Crystal	Symmetry	Method	Elastic constant (C46) [GPa]
rhodium iridium germanide (RhIr₃Ge₄)	Pm, monoclinic	r²SCAN	0.4